Crystal	Space group	Case	Functional	Remark	Electron affinity [eV]
MnF5(0 0 1) surface	P21, monoclinic	terminated by half a plane of F over F, Mn, half a plane of F and F, from the bulk band edges	HSE06	The electron affinity lies outside the usual range, so it may be wrong	9.26
yttrium scandate(1 1 1) surface	Ibca, orthorhombic	terminated by O over 2 O, from the bulk band edges	HSE06	-	1.34